compound & system & method & remark & stable defect charge at E$_F$ − E$_V$ = 0, with E$_V$ that of a-In$_3$GaZn$_2$O$_8$ [e] & thermodynamically stable charge state for E$_F$ at the a-In$_3$GaZn$_2$O$_8$ CBM [e] \\
\hline
substitutional In on an Hf site near the amorphous HfO$_2$/amorphous In$_3$GaZn$_2$O$_8$ interface & 5.6 Å deep in the a-HfO$_2$ layer measured from interface 2, bonded to 6 O & r2SCAN & one site in one model; shallow levels aren't counted & 1 & -1 \\